At the PBEsol (partly with r2SCAN force constants) + Boltzmann transport (3- and 4-phonon and isotope scattering) level, ZB GaAs (remark: only informally compared with measurements) shows a lattice thermal conductivity at 300 K with a boundary scattering length of 20 nm of 6.13 W/m-K, a lattice thermal conductivity at 300 K with a boundary scattering length of 100 nm of 13.6 W/m-K and a lattice thermal conductivity at 300 K with a boundary scattering length of 1000 nm of 25.9 W/m-K.
At the PBEsol (partly with r2SCAN force constants) + T-matrix and Boltzmann transport level, Sb on Si's site in β-Si3N4 [P63/m] (charge +1, no free-carrier scattering, 1e20 defects/cm³, averaged over directions) (remark: the same calculation in r2SCAN missed its lab check on dopants that give free carriers; the defect's scattering is probably a little low; may not be converged in the phonon mesh; this method makes the pure crystal's conductivity far too high) shows a lattice thermal conductivity at 300 K with a boundary scattering length of 20 nm of 16.2 W/m-K, a lattice thermal conductivity at 300 K with a boundary scattering length of 100 nm of 27.9 W/m-K and a lattice thermal conductivity at 300 K with a boundary scattering length of 1000 nm of 41.2 W/m-K.
According to HSE06 (partly with r2SCAN force constants) + T-matrix and Boltzmann transport, Ge at a substitutional site in c-Si (neutral, defect concentration 1 × 10²⁰ cm⁻³) (remark: the same calculation in r2SCAN missed its lab check) has a κ_lat at 300 K with the defects modeled as pure mass disorder of 110 W/m-K and a lattice thermal conductivity at 300 K with defect scattering from force-constant changes only of 172 W/m-K.
At the r2SCAN + T-matrix and Boltzmann transport level, a substitutional P impurity at the Hf site in monoclinic HfO₂ (q = +1, P displaced from the lattice site, without electron-phonon scattering, isotropic average) (remark: this method missed its lab check on dopants that give free carriers; the defect's scattering is probably a little low; the host's anharmonic force constants fit less well than usual) shows a lattice thermal conductivity κL (300 K, 1e17 defects/cm³) of 13.0 W/m-K, a κph (T = 300 K, n_def = 1 × 10¹⁸ cm⁻³) of 12.9 W/m-K, a 300 K lattice thermal conductivity at a defect density of 1E19 cm-3 of 12.2 W/m-K, a phononic thermal conductivity at 300 K with 1 × 10²⁰ defects per cubic centimeter of 8.77 W/m-K and a 300 K lattice thermal conductivity at a defect density of 1E21 cm-3 of 3.98 W/m-K.
At the r2SCAN + T-matrix and Boltzmann transport level, N in an interstitial position in cubic BAs (-1 charge state, excluding phonon scattering by free carriers) (remark: this method missed its lab check on dopants that give free carriers; rough, as an atom is too loosely held to be harmonic) shows a lattice thermal conductivity κL (300 K, 1e17 defects/cm³) of 1430 W/m-K, a κph (T = 300 K, n_def = 1 × 10¹⁸ cm⁻³) of 1290 W/m-K, a 300 K lattice thermal conductivity at a defect density of 1E19 cm-3 of 701 W/m-K, a phononic thermal conductivity at 300 K with 1 × 10²⁰ defects per cubic centimeter of 205 W/m-K and a 300 K lattice thermal conductivity at a defect density of 1E21 cm-3 of 71.6 W/m-K.
At the PBEsol (partly with r2SCAN force constants) + T-matrix and Boltzmann transport level, a substitutional Ge impurity at the C site in zinc-blende SiC (charge state +2, 2 unpaired electrons, free-carrier scattering neglected, defect concentration 1 × 10²⁰ cm⁻³) (remark: the same calculation in r2SCAN missed its lab check on dopants that give free carriers; the defect's scattering is probably a little low; leaves out scattering by the defect's spin or reorientation; may not be converged in the phonon mesh; rough, as its electronic state depends on the k-points) shows a lattice thermal conductivity at 300 K with defect scattering from force-constant changes only of 230 W/m-K.
At the r2SCAN + T-matrix and Boltzmann transport level, a substitutional Al impurity at the Mg site in B1 MgO (charge +1, defect conc. 1E20 cm-3, w/o free-carrier scattering) (remark: this method missed its lab check on dopants that give free carriers; the defect's scattering is probably a little low) shows a lattice thermal conductivity at 300 K with defect scattering from force-constant changes only of 49.8 W/m-K.
According to r2SCAN + T-matrix and Boltzmann transport, a substitutional Ir impurity at the Ga site in wurtzite GaN [P6₃mc] (defects of charge +2 at 1×10²⁰ cm⁻³, no scattering by free electrons or holes, mean over crystal directions) (remark: this method missed its lab check on dopants that give free carriers; the defect's scattering is probably a little low) has a lattice thermal conductivity at 300 K with defect scattering from force-constant changes only of 146 W/m-K.
According to HSE06 (partly with r2SCAN force constants) + T-matrix and Boltzmann transport, a substitutional C impurity at the O site in zincite (ZnO) (neutral defect with 2 unpaired electrons, directionally averaged) (remark: the same calculation in r2SCAN missed its lab check; leaves out scattering by the defect's spin or reorientation; the change in the bonds probably reaches beyond the atoms calculated; from a small supercell, whose images affect the defect strongly) has a lattice thermal conductivity κL (300 K, 1e17 defects/cm³) of 54.1 W/m-K, a κph (T = 300 K, n_def = 1 × 10¹⁸ cm⁻³) of 53.6 W/m-K, a 300 K lattice thermal conductivity at a defect density of 1E19 cm-3 of 49.6 W/m-K, a phononic thermal conductivity at 300 K with 1 × 10²⁰ defects per cubic centimeter of 32.9 W/m-K and a 300 K lattice thermal conductivity at a defect density of 1E21 cm-3 of 12.4 W/m-K.
At the HSE06 (partly with r2SCAN force constants) + T-matrix and Boltzmann transport level, Ge on Al's site in wurtzite AlN [P63mc] (charge +1, no free-carrier scattering, 1e20 defects/cm³, averaged over directions) (remark: the same calculation in r2SCAN missed its lab check on dopants that give free carriers; the defect's scattering is probably a little low) shows a lattice thermal conductivity at 300 K with defect scattering from force-constant changes only of 321 W/m-K.
According to r2SCAN + T-matrix and Boltzmann transport, a substitutional Li impurity at the Ga site in monoclinic Ga₂O₃ (tetrahedrally coordinated Ga site, q = -2, without scattering by free carriers, orientation-averaged) (remark: this method missed its lab check on dopants that give free carriers; the defect's scattering is probably a little low; the change in the bonds probably reaches beyond the atoms calculated) has a lattice thermal conductivity κL (300 K, 1e17 defects/cm³) of 18.7 W/m-K, a κph (T = 300 K, n_def = 1 × 10¹⁸ cm⁻³) of 18.7 W/m-K, a 300 K lattice thermal conductivity at a defect density of 1E19 cm-3 of 18.4 W/m-K, a phononic thermal conductivity at 300 K with 1 × 10²⁰ defects per cubic centimeter of 16.5 W/m-K and a 300 K lattice thermal conductivity at a defect density of 1E21 cm-3 of 10.2 W/m-K.
According to HSE06 (partly with r2SCAN force constants) + T-matrix and Boltzmann transport, a substitutional Si impurity at the Be site in alpha-BeO (charge +2, defect conc. 1E20 cm-3, w/o free-carrier scattering) (remark: the same calculation in r2SCAN missed its lab check on dopants that give free carriers; the defect's scattering is probably a little low) has an in-plane (⊥ c) lattice thermal conductivity at 300 K of 206 W/m-K and a lattice thermal conductivity along the c axis at 300 K of 198 W/m-K.